Simulation summary

In₄Ga₃Sb₇ in R3, Te atom occupying a Sb lattice site (site 2 of 3), 1 in 14; optB88-vdW (remark: doubtful: it includes the strain energy of another functional's geometry); substitution energy -0.33 eV
KCrS₂O₈ in P3̄; vdW-DF2; largest spin moment on one atom 2.694 μB
Sc9ZrIn2 in P4/mmm; DFT (PBEsol); elastic constant C33 97.35 GPa; elastic constant C44 48.06 GPa; Poisson's ratio (Hill average) 0.264
RuRhPt₂Co₂Al₆ in I4mm; SevenNet-0 (machine-learned potential); transverse speed of sound in a polycrystal 2.163 km/s; elastic Debye temperature 307.5 K
HfTi2C in Cmmm, (100) surface, 9.2 Å film; DFT (PBEsol); surface energy 2.05 J/m²
HfCrSi in Pnma, Ta atom occupying a Hf lattice site, 1 in 8; r2SCAN+rVV10; density of states within about 0.4 eV of the Fermi level 0.608 states/eV per atom
ZrWMoN₂ in Cc; DFT (PBEsol) (remark: without LO-TO splitting); highest zone-center phonon 618 cm⁻¹
Ru₃Co₂NiCu₂ in C222; DFT (r2SCAN); density of states within about 0.4 eV of the Fermi level 1.005 states/eV per atom; spin polarisation near the Fermi level -16.41 %; largest spin moment on one atom 1.945 μB
AlB6N7 in C2, neutral Al vacancy, 56-atom cell; hybrid DFT (HSE06); mean outward shift of the defect site's first shell of neighbours -0.002 Å; largest shift of a host atom 0.057 Å
TiMo₃ in Fm3̄m, Sc atom occupying a Ti lattice site, 1 in 8; AM05 (remark: doubtful: it includes the strain energy of another functional's geometry); substitution energy 1.11 eV
Y₆SiC₂I₆ in C2/m; DFT (LDA); formation energy -1.37 eV per atom
elpasolite Rb₂NaAlF₆ in Fm3̄m, Pb atom occupying an Al lattice site, 1 in 4; BLYP; net spin moment of the cell 1 μB; largest spin moment on one atom 0.320 μB